Computed values

SevenNet-0 (machine-learned potential) run on C15 YNi₂ finished: E_f = -0.44 eV atom⁻¹
RPBE run on HfTiNbN₃(110) surface (space group I4mm, tetragonal), 6.6 Å film finished: vacuum work function = 2.21 eV
PBE0@PBE run on AgTaO₃(11-20) surface (space group R-3c, rhombohedral), 5.5 Å film finished: EA = 2.60 eV
PBEsol run on BaCuTeF(100) surface (space group P4/nmm, tetragonal), 8.6 Å film finished: valence band maximum below the vacuum level = 3.17 eV
LDA run on PtZnO₂ (space group P4/nmm, tetragonal), freestanding sheet, 1 layer finished: harmonic average of the effective mass of holes over crystal directions = 1.273 m0
HSE06 run on zinc-blende AlAs (space group F-43m, cubic), neutral Al vacancy defect (VAl), 32-atom cell (remark: doubtful: the moment doesn't fit the electron count, so bands are partly filled on this k-mesh) finished: computed largest gap near EF = 1.570 eV, computed HOMO-LUMO gap = 0.000 eV, net spin magnetisation per cell = 0.750 Bohr magnetons, highest spin magnetic moment among all atomic sites = 0.083 Bohr magnetons [measured: undoped AlAs (sphalerite, F-43m): band gap = 2.23 eV (298 K)]
TPSS run on CsCl-type TiOs, neutral Ti vacancy defect (VTi), 32-atom cell finished: density of states within about 0.4 eV of the Fermi energy = 0.378 states/eV per atom
PBEsol run on Ti2CuAl (space group Cmmm), neutral Ti-on-Al antisite, 32-atom cell finished: density of states within about 0.4 eV of the Fermi energy = 1.006 states/eV per atom
HSE06@PBE run on MgCdAl₄O₈ (space group F-43m, cubic), neutral O vacancy defect (VO) (next to 3 Al and 1 Mg), 28-atom cell finished: computed largest gap near EF = 2.763 eV, computed HOMO-LUMO gap = 2.763 eV
r2SCAN run on GeSi₇ (space group R3, rhombohedral), In atom occupying a Ge lattice site (InGe), 1 in 4 finished: ΔE_sub = 0.69 eV
r2SCAN+D3(BJ) run on HfPtS₂Se₂ (space group Pm, monoclinic), freestanding sheet, 2 layers finished: harmonic average of the effective mass of holes over crystal directions = 0.355 m0
HSE06@PBE run on InGaN₂(010) surface (space group Pmc2₁, orthorhombic), 5.9 Å film finished: valence band maximum below the vacuum level = 5.99 eV
MEAM (force field) run on PtCu₆ (space group C2/m, monoclinic) finished: min. optical phonon freq. at Γ (imag. as negative) = 84.68 cm-1
PBE run on La₂Sn(10-10) surface (space group P6₃/mmc, hexagonal), 9.8 Å film finished: vacuum work function = 3.18 eV
PW91 run on lautite (CuAsS) (space group Pnma), Ag substituting for Cu, 1 in 8 finished: density of states within about 0.4 eV of the Fermi energy = 0.109 states/eV per atom
PET-OMat-S (machine-learned potential) run on MoGeSi(110) surface (space group I4mm, tetragonal), 4.6 Å film finished: E_surf = 1.66 J m-2
PBE run on BaSr₂Zr₃O₉ (space group P-3m1, trigonal) finished: volume = 14.8 A^3/atom
PBEsol run on pyrite-type NiS₂ (space group Pa-3, cubic), Sn atom occupying a Ni lattice site (SnNi), 25% Sn finished: density of states within about 0.4 eV of the Fermi energy = 0.680 states/eV per atom
PBE0@PBE run on RbCl (space group Cmmm, orthorhombic), under -1.2% of biaxial strain in the (110) plane finished: computed largest gap near EF = 7.271 eV, computed HOMO-LUMO gap = 7.271 eV [measured: unstrained RbCl (rocksalt, Fm-3m): band gap = 8.2 eV (80 K, direct, Γ15(3/2)-Γ1 interband threshold, optical absorption)]
r2SCAN run on CdZn₂S₃ (space group P3m1, trigonal), Al atom occupying a Cd lattice site (AlCd), 1 in 4 finished: ΔE_sub = 0.33 eV
PET-MAD-S 1.6+D3(BJ) (machine-learned potential) run on Sb₄SSe₂Te₃ (space group Cm, monoclinic) finished: E_f = -0.23 eV atom⁻¹
PBEsol run on TiSi(010) surface (space group Cmmm, orthorhombic), 4.1 Å film finished: density of states within about 0.2 eV of the Fermi energy = 0.589 states/eV per atom
LDA run on InAl2P3 (space group P3m1), (11-20) surface, 6.0 Å film finished: valence band maximum below the vacuum level = 5.70 eV
r2SCAN+D3(BJ) run on InAlPSb(11-20) surface (space group P3m1, trigonal), 6.4 Å film (remark: doubtful: it includes the strain energy of another functional's geometry) finished: E_surf = 0.55 J m-2
r2SCAN run on TiNbSi₄(110) surface (space group F222, orthorhombic), 6.2 Å film finished: vacuum work function = 4.19 eV
PBE run on 3C-SiC finished: computed minimum vertical band gap = 4.720 eV [measured: smallest direct gap = 6.0 eV (cubic, 300 K)]
WC run on epsilon-FeSi-type NiSi(001) surface, 8.9 Å film (remark: doubtful: it includes the strain energy of another functional's geometry) finished: E_surf = 1.20 J m-2
PBE+D3(BJ) run on NbSn₃S₈ (space group P-3m1, trigonal), freestanding sheet, 2 layers (remark: doubtful: the cells may differ in a second way, such as a distortion that only some of them made, so their differences needn't come from the stated change) finished: mean nearest-neighbour distance = 2.499 Å, thickness between the outermost atoms = 8.786 Å, average spacing between adjacent layers = 5.749 Å
PBEsol+D3 run on Ga₄AsP₃ (space group P-43m, cubic) finished: volume = 20.7 A^3/atom
PBE run on Ge5Si9 (space group P1) finished: unit-cell parameter a = 3.945 Å, unit-cell parameter b = 6.821 Å, lattice parameter c = 11.81 Å
r2SCAN0 run on Ti2N2O (space group Cmc21), neutral N vacancy, 30-atom cell (remark: doubtful) finished: computed largest gap near EF = 1.728 eV
PBEsol run on beta-CuAlO₂(100) surface, 5.2 Å film finished: E_surf = 0.74 J m-2